Simulation summary

clean Cu(111), reaction [C2H5O]* + Hf(NMe2)4 → NMe2* + [C2H5O]Hf(NMe2)3 (Hf(NMe2)4 = tetrakis(dimethylamido)hafnium) at a full inhibitor layer of ethanol (bound by EtOH → C2H5O* + ½ H2; 4.7 per nm²), lateral cell area 1.48 nm², under 10 Pa of gas
functional: transition-state theory on optB88-vdW//r2SCAN+rVV10
remark: not checked against measurements; from a constrained structure, not a true saddle; the separated products may be too high; the top may be a constrained point on the way into the layer; with estimated vibrations
log10 of the net rate per site in s⁻¹, ignoring competing reactions (150 °C): -4.9
log10 of the net rate per site in s⁻¹, ignoring competing reactions (250 °C): -5.0
log10 of the net rate per site in s⁻¹, ignoring competing reactions (350 °C): -5.0

a-HfO₂ slab with 6.7 surface OH per nm², reaction O-H* + Hf(NMe2)4 → O-Hf(NMe2)3* + HNMe2 (Hf(NMe2)4 = tetrakis(dimethylamido)hafnium) at a full inhibitor layer of pinacolborane (bound by HBpin + H* → BC6H12O2* + H2; 3.3 per nm²), lateral cell area 1.19 nm², under 10 Pa of gas
functional: transition-state theory on HSE06-D3(BJ)//r2SCAN+rVV10
remark: not checked against measurements; from a constrained structure, not a true saddle; one patch of a glass that a learned potential made; the final products' energy is unknown; with estimated vibrations
log10 of the net rate per site in s⁻¹, ignoring competing reactions (150 °C): -79.3
log10 of the net rate per site in s⁻¹, ignoring competing reactions (250 °C): -65.2
log10 of the net rate per site in s⁻¹, ignoring competing reactions (350 °C): -55.6

bare W(110), reaction Hf(NMe2)4 → C8H23HfN4* + H* (by C-H scission; Hf(NMe2)4 = tetrakis(dimethylamido)hafnium) at a full inhibitor layer of (dimethylamino)dimethyl(octyl)silane (bound by SiMe2(nOct)(NMe2) → SiC11H26N* + CH3*; 1.3 per nm²), 1.48 nm² cell, gas at 10 Pa
functional: transition-state theory on optB88-vdW//r2SCAN+rVV10
remark: not checked against measurements; assumes that the H is carried off; its electronic state is in doubt; with estimated vibrations
log10 of the net rate per site in s⁻¹, ignoring competing reactions (150 °C): -6.3
log10 of the net rate per site in s⁻¹, ignoring competing reactions (250 °C): -6.4
log10 of the net rate per site in s⁻¹, ignoring competing reactions (350 °C): -6.4

pristine TiN(100), reaction Ru(EtCp)(NC4H4) → C11H12NRu* + H* (by C-H scission, on the surface's metal atoms; Ru(EtCp)(NC4H4) = (ethylcyclopentadienyl)(pyrrolyl)ruthenium) at a full inhibitor layer of bis(dimethylamino)dimethylsilane (bound by SiMe2(NMe2)2 → SiC4H12N* + C2H6N*; 1.1 per nm²), less one molecule per cell,, lateral cell area 1.78 nm², under 10 Pa of gas
functional: transition-state theory on r2SCAN+rVV10
remark: not checked against measurements; its electronic state is in doubt; with estimated vibrations
log10 of the net rate per site in s⁻¹, ignoring competing reactions (150 °C): -8.5
log10 of the net rate per site in s⁻¹, ignoring competing reactions (250 °C): -4.4
log10 of the net rate per site in s⁻¹, ignoring competing reactions (350 °C): -1.6

a-SiO₂ slab with 4.1 surface OH per nm², reaction [C7H17NO2Si]H* + Ru(EtCp)2 → [C7H17NO2Si]Ru(EtCp)* + EtCpH (Ru(EtCp)2 = bis(ethylcyclopentadienyl)ruthenium) at a full inhibitor layer of (3-aminopropyl)triethoxysilane (bound by APTES + H* → SiC7H18NO2* + C2H6O; 1.4 per nm²), lateral cell area 1.45 nm², under 10 Pa of gas
functional: transition-state theory on HSE06-D3(BJ)//r2SCAN+rVV10
remark: not checked against measurements; an unconfirmed saddle; one patch of a glass that a learned potential made; the separated products may be too high; the slab has a lower form; with estimated vibrations
log10 of the net rate per site in s⁻¹, ignoring competing reactions (150 °C): -27.1
log10 of the net rate per site in s⁻¹, ignoring competing reactions (250 °C): -22.5

amorphous Al2O3 with 7.2 OH per nm², reaction O-H* + MoO2Cl2 → O-MoO2Cl* + HCl at a full inhibitor layer of trimethoxy(phenyl)silane (bound by SiPh(OMe)3 + H* → SiC8H11O2* + CH4O; 1.8 per nm²), 1.11 nm² cell, gas at 10 Pa
functional: transition-state theory on ωB97M-V//r2SCAN+rVV10
remark: not checked against measurements; one patch of a glass that a learned potential made; the slab has a lower form; with estimated vibrations
log10 of the net rate per site in s⁻¹, ignoring competing reactions (250 °C): -0.4
log10 of the net rate per site in s⁻¹, ignoring competing reactions (400 °C): -0.7
log10 of the net rate per site in s⁻¹, ignoring competing reactions (550 °C): -0.8

uncovered cubic TaN(100) in a distorted form, reaction Hf(NMe2)4 → C8H23HfN4* + H* (by C-H scission, on the surface's metal atoms; Hf(NMe2)4 = tetrakis(dimethylamido)hafnium) at a full inhibitor layer of ethanol (bound by EtOH → C2H5O* + ½ H2; 7.8 per nm²), lateral cell area 1.54 nm², under 10 Pa of gas
functional: transition-state theory on r2SCAN+rVV10
remark: not checked against measurements; from a constrained structure, not a true saddle; its electronic state is in doubt; the final products' energy is unknown; the ideal slab's distortion is peculiar to this cell; with estimated vibrations
log10 of the net rate per site in s⁻¹, ignoring competing reactions (150 °C): -57.7
log10 of the net rate per site in s⁻¹, ignoring competing reactions (250 °C): -48.3
log10 of the net rate per site in s⁻¹, ignoring competing reactions (350 °C): -42.0

clean Ru(0001), reaction [C2H3O2]* + Ru(acac)3 → acac* + [C2H3O2]Ru(acac)2* (Ru(acac)3 = tris(acetylacetonato)ruthenium) at a full inhibitor layer of acetic acid (bound by AcOH → C2H3O2* + ½ H2; 7.6 per nm²), lateral cell area 1.57 nm², under 10 Pa of gas
functional: transition-state theory on r2SCAN+rVV10
remark: not checked against measurements; a structure isn't fully relaxed; a surface atom is drawn up, over an unknown barrier; from a constrained structure, not a true saddle; the final products' energy is unknown; with estimated vibrations
log10 of the net rate per site in s⁻¹, ignoring competing reactions (150 °C): -69.7
log10 of the net rate per site in s⁻¹, ignoring competing reactions (250 °C): -57.8
log10 of the net rate per site in s⁻¹, ignoring competing reactions (350 °C): -49.6

bare C54 TiSi₂(001) surface, reaction Ru(PhEt)(Et-chd) → Ru(PhEt)* + Et-chd* (with further changes of bonds; Ru(PhEt)(Et-chd) = (1-ethyl-1,4-cyclohexadiene)(ethylbenzene)ruthenium), lateral cell area 1.57 nm², under 10 Pa of gas
functional: transition-state theory on optB88-vdW//r2SCAN+rVV10
remark: r2SCAN+rVV10 missed its lab check on sticking probabilities; a by-product's leaving isn't counted; a higher saddle may lie on the way; crowded by its periodic images; other bonds change too; the adsorbed molecule has a nearly broken bond; the product can fall back, so it assumes a further step that takes 1 s; the saddle may be that of another motion; the slab has a lower form
log10 of the net rate per site in s⁻¹, ignoring competing reactions (150 °C): 0.6
log10 of the net rate per site in s⁻¹, ignoring competing reactions (250 °C): 0.4
log10 of the net rate per site in s⁻¹, ignoring competing reactions (350 °C): 0.3
log10 of the net rate per site in s⁻¹, ignoring competing reactions (450 °C): 0.2